DFT results

amorphous gallium-zinc oxide (1:5 Ga:Zn), Zn atom (with a share of the trapped electrons; neighbours O at 1.99, 2.01 and 2.09 Å; nearest metal Ga at 2.40 Å; 1.73 Å from the defect) at an O vacancy (charge 0; the missing O was bonded to 1 Ga and 3 Zn; nearest metals Ga at 1.4 Å, Zn at 1.7 Å, Zn at 2.0 Å, Zn at 2.3 Å and Zn at 3.4 Å) by HSE06 on r²SCAN geometries (remark: such values missed their lab check; a learned potential made the glass; the sign means little, as η is near 1) -> quadrupole coupling C_Q of ⁶⁷Zn -16.5 MHz, field-gradient asymmetry η 0.88
amorphous In-Ga-Zn-O (In:Ga:Zn = 3:1:1), Zn atom (bonded to 3 O; to 4 O without the defect; 3.47 Å from the defect) at an O vacancy (charge 0; the missing O was bonded to 2 In and 1 Ga; nearest metals In at 1.4 Å, Ga at 1.8 Å, In at 2.9 Å, In at 3.3 Å and Zn at 3.5 Å) by DFT-r2SCAN (remark: such values missed their lab check; a learned potential made the glass; includes a lasting rearrangement of the glass) -> quadrupole coupling C_Q of ⁶⁷Zn 45.3 MHz, field-gradient asymmetry η 0.41
amorphous In-Ga-Zn-O (In:Ga:Zn = 1:4:1), Zn atom (bonded to 4 O; to 5 O without the defect; 2.62 Å from the defect) at interstitial H (charge -1; as H on metal; nearest metals In at 1.9 Å, Ga at 1.9 Å, Zn at 2.6 Å, Ga at 2.8 Å and Zn at 3.1 Å) by HSE06 on r²SCAN geometries (remark: such values missed their lab check; a learned potential made the glass; usually not the lowest form at this charge; includes a lasting rearrangement of the glass; the sign means little, as η is near 1) -> quadrupole coupling C_Q of ⁶⁷Zn -29.8 MHz
amorphous In-Zn oxide (In:Zn = 1:2), Zn atom (bonded to 4 O; 3.38 Å from the defect) at interstitial H (charge -1; as a hydroxyl; nearest metals Zn at 2.3 Å, Zn at 2.5 Å, In at 2.6 Å, In at 2.6 Å and In at 2.8 Å) by LAK on r²SCAN geometries (remark: such values missed their lab check; a learned potential made the glass; it may ionize in a larger cell; metals trap two of the electrons, and in HSE06 such forms are almost never as stable as charge +1; includes a lasting rearrangement of the glass) -> quadrupole coupling C_Q of ⁶⁷Zn -9.0 MHz
amorphous indium-zinc oxide (1:5 In:Zn), Zn atom (bonded to 4 O and 1 H; to 4 O without the defect; 1.76 Å from the defect) at interstitial H (charge -1; as H on metal; nearest metals Zn at 1.7 Å, Zn at 1.8 Å, Zn at 2.2 Å, Zn at 2.7 Å and Zn at 2.7 Å) by DFT-r2SCAN (remark: such values missed their lab check; a learned potential made the glass; usually not the lowest form at this charge) -> quadrupole coupling C_Q of ⁶⁷Zn 18.1 MHz, field-gradient asymmetry η 0.20
amorphous gallium-zinc oxide (1:2 Ga:Zn), Zn atom (bonded to 4 O at 1.91 to 2.07 Å), pristine structure from quench run 3 by LAK on r²SCAN geometries (remark: such values missed their lab check; a learned potential made the glass; the sign means little, as η is near 1) -> quadrupole coupling C_Q of ⁶⁷Zn 24.5 MHz
amorphous In-Ga-Zn oxide (In:Ga:Zn = 5:1:6), Zn atom (bonded to 5 O; to 4 O without the defect; 3.99 Å from the defect) at an O vacancy holding one H (charge +1; as H on metal; the missing O was bonded to 2 In and 1 Ga; nearest metals Ga at 1.8 Å, In at 2.5 Å, In at 2.5 Å, Zn at 3.2 Å and In at 3.6 Å) by DFT-r2SCAN (remark: such values missed their lab check; a learned potential made the glass) -> quadrupole coupling C_Q of ⁶⁷Zn -11.3 MHz, field-gradient asymmetry η 0.89
amorphous indium-zinc oxide (1:3 In:Zn), Zn atom (bonded to 4 O; 1.95 Å from the defect) at an O vacancy (charge +2; the missing O was bonded to 1 In and 4 Zn; nearest metals Zn at 2.0 Å, Zn at 2.1 Å, Zn at 2.3 Å, In at 2.4 Å and Zn at 3.0 Å) by HSE06 on r²SCAN geometries (remark: such values missed their lab check; a learned potential made the glass; includes a lasting rearrangement of the glass) -> quadrupole coupling C_Q of ⁶⁷Zn -21.4 MHz